Calculated properties

HfTaAu in P4/nmm | LAK | density of states within about 0.2 eV of the Fermi level 0.715 states/eV per atom
Zr2As in I4/mmm, +1% uniaxial strain along [001] | LAK | density of states within about 0.2 eV of the Fermi level 0.554 states/eV per atom
Pd2Tl3 in P-3m1 | vdW-DF | density of states within about 0.2 eV of the Fermi level 0.355 states/eV per atom
NbAu in Pmma, on the lattice of NbPt | hybrid DFT (HSE06) | density of states within about 0.2 eV of the Fermi level 0.533 states/eV per atom
Ba5Mg in P-62m | HISS+SOC | density of states within about 0.2 eV of the Fermi level 0.985 states/eV per atom
La3InO in P4/mmm | LAK (remark: doubtful: it relaxed to a cell whose proportions differ from the given one's by over 8%) | density of states within about 0.2 eV of the Fermi level 0.907 states/eV per atom
Nb3Ru4Cu in I4/mmm | WC | density of states within about 0.2 eV of the Fermi level 0.361 states/eV per atom
Pd4Au in Immm | hybrid DFT (HSE06) | density of states within about 0.2 eV of the Fermi level 0.959 states/eV per atom